Q: What does SevenNet-l3i5 (machine-learned potential) give for ScSeO<sub>3</sub>Cl (#11)?
A: The average volume per atom is 18 Å³/atom.

Q: What does hybrid DFT (HSE06) give for ScTe (P4/nmm) (remark: doubtful: it includes the strain energy of another functional's geometry)?
A: The formation energy from the elements is -1.3 eV atom⁻¹.

Task: estimate the SevenNet-0 (machine-learned potential) result for Ru<sub>3</sub>TaB (#221).
Answer: formation energy from the elements -0.3 eV atom⁻¹

Q: What does r²SCAN+D3(BJ) give for vanadium ditelluride (VTe<sub>2</sub>) (#164) (+3.6% shear strain between [1-100] and [0001]) (remark: doubtful: the cells may be in different spin or electronic states, so their differences needn't come from the stated change)?
A: The lowest optical phonon frequency at Γ (imaginary shown as negative) is 102.0 cm⁻¹.